Formula & Symmetry & System & Method & Remark & Near-Fermi-level density of states (DOS, window half-width ≈ 0.4 eV) [states/eV per atom] \\
\hline
LaPdZn & Pnma, orthorhombic & mercury substitutional on zinc ($\mathrm{Hg_{Zn}}$), on 1 of 8 sublattice sites & HSE & doubtful: it relaxed to a cell whose proportions differ from the given one's by over 8% & 0.497 \\
TaNi$_{6}$Zn & P$\bar{6}$m2, hexagonal & gold substitutional on zinc ($\mathrm{Au_{Zn}}$), on 1 of 6 sublattice sites & HISS & - & 0.290 \\
Ba$_{2}$SrAg & R3m, rhombohedral & neutral interstitial hydrogen atom ($\mathrm{H_{i}}$), periodic cell with 28 atoms & HSE & - & 0.964 \\
Ti$_{5}$CN$_{4}$ & I4/mmm, tetragonal & neutral missing titanium atom ($\mathrm{v_{Ti}}$) (next to 4 C and 2 N), periodic cell with 50 atoms & optB88-vdW & - & 0.370 \\